Computed values

1. Fe2Co in P-3m1: r2SCAN imaginary dielectric function ε$_2$ (interband only) at 3 eV 16, imaginary dielectric function ε$_2$ (interband only) at 5 eV 5.5
2. C$_2$H$_4$CuN$_8$O$_2$ in P-1, no. 2: r²SCAN+rVV10 linear pressure coefficient of E$_g$ 6.0 meV/GPa, calculated band gap volume deformation potential -0.18 eV, calculated change in the smallest direct energy gap per unit volumetric strain -0.21 eV, volume scaling exponent of the magnetic moment 0.00, bulk modulus under hydrostatic loading 30.1 GPa
3. RbKCl2F8 in I-4: r2SCAN atomic volume 16 Å^3/atom
4. HgB2C8N8 in P-3m1: r²SCAN+rVV10 energy above the convex hull 680 meV per atom, cohesive energy 5.60 eV atom⁻¹, ρ 2.31 g/cm^3, DFT+SOC formation energy 0.371 eV atom⁻¹